Simulation summary

shorted FeCAP made of (001)-oriented Pca21 ZrO2 and Pd(111) electrodes, 8 cation planes thick, fcc Pd strained to fit the film, abrupt single-domain model, polarization counted from cubic fluorite, at the interface that the polarization points toward by r²SCAN+rVV10 (remark: not checked against measurements; the electrode is strained by up to 5.9%) → distance between the film's outermost cation plane and the first electrode plane 2.40 Å, buckling of the interfacial electrode plane 0.03 Å, Q_Bader/A of the electrode's nearer half -2.25 e/nm², average Bader charge of the film's outermost O atoms -1.22 e, greatest out-of-plane protrusion of the film's O atoms past its interfacial cation layer 0.25 Å
the aqueous cleavage of the Si-O bond of Si(C2H5)(OH)2-OSiH3 (a cluster model of a low-k film or a silane's monolayer) by water, 3 further explicit waters, in pure water, associative path by ωB97M-V/C-PCM//B3LYP-D4 (remark: this method missed its lab check; in ωB97M-V/SMD it lies below a neighboring minimum, so is no barrier from that side) → ΔG_TS1 vs. isolated reactants (Si–O bond making plus 2 H transfers, T = 25 °C) 112.0 kJ mol⁻¹, ΔG(TS2, Si–O cleavage + H transfer) vs. separated reactants at 25 °C 112.6 kJ mol⁻¹
OH-terminated a-MoO3 (4.1 OH/nm²) as a model for molybdenum native oxide, reaction O-H* + Ru(EtCp)(NC4H4) → O-Ru(NC4H4)* + EtCpH (Ru(EtCp)(NC4H4) = (ethylcyclopentadienyl)(pyrrolyl)ruthenium), surface cell area 1.46 nm² by HSE06-D3(BJ)//r²SCAN+rVV10 (remark: not checked against measurements; one patch of a glass that a learned potential made) → adsorbed-product state energy with respect to the isolated reactants -0.10 eV, reaction energy to the fully separated products, referenced to the separated reactants 1.02 eV, desorption energy of the gaseous by-product 1.12 eV
uncovered (110) face of tungsten, reacted Pt(MeCp)Me3 (split into C8H13Pt (on W) and CH3 (on W)), θ = 0.88 nm⁻² by r²SCAN on r²SCAN+rVV10 geometries (remark: other products may be lower) → surface work function in the presence of the adsorbate 3.79 eV
Ti(0001) with 0.8×10¹⁴ cm⁻² F adsorbed on the terrace, etch step *Ti + *F → TiF(g) (the Ti is an adatom, and takes F from the terrace), 1.19 nm² supercell by rev-vdW-DF2//r²SCAN+rVV10 (remark: not checked against measurements; its electronic state is in doubt; r2SCAN+rVV10's magnetism here may be an artefact) → reaction energy with the products still adsorbed 0.29 eV
non-crystalline SiO2 carrying 4.1 OH per nm² of surface, O atom (in a molecule with no bond to the surface; bonded to P; accepting 2 H bonds from O) of intact adsorbed BuPO3H2, θ = 0.69 nm⁻² by PBEsol ΔSCF on r²SCAN+rVV10 geometries (remark: not checked against measurements; one small patch, and a learned potential made the glass; the surface is metastable, as it has a lower form) → core-level O 1s binding-energy shift (relative to O bonded to P in gaseous BuPO3H2) 0.40 eV
2H-molybdenum diselenide [P63/mmc], point defect Hf_Mo by DD-RSH-CAM (remark: a lower state may be missing) → highest stable defect charge state 0.00 e
a-InGaZnO (In:Ga:Zn = 1:1:2), Ga atom (bonded to 4 O; 3.69 Å from the defect) at interstitial H (charge +1; as a hydroxyl; nearest metals Zn at 2.3 Å, Zn at 2.6 Å, Zn at 2.6 Å, In at 2.7 Å and In at 2.8 Å) by HSE06 on r²SCAN geometries (remark: such values missed their lab check; a learned potential made the glass) → ⁷¹Ga QCC (C_Q) 13.7 MHz